First-principles data

Cu2HPO4 (space group P1) by DFT (PBEsol) -> cell volume per atom 11.7 Å³/atom
Rb2TeSeS4 (space group P1), uniaxial [001] strain of -1.2% by r2SCAN+D3(BJ)-ATM -> cell volume per atom 30.6 Å³/atom
ScBiRu2O6 (space group C2/m) by MACE-MPA-0 (machine-learned potential) -> cell volume per atom 12.1 Å³/atom
RuSn4 (space group P3121) by r2SCAN+rVV10 -> cell volume per atom 22.8 Å³/atom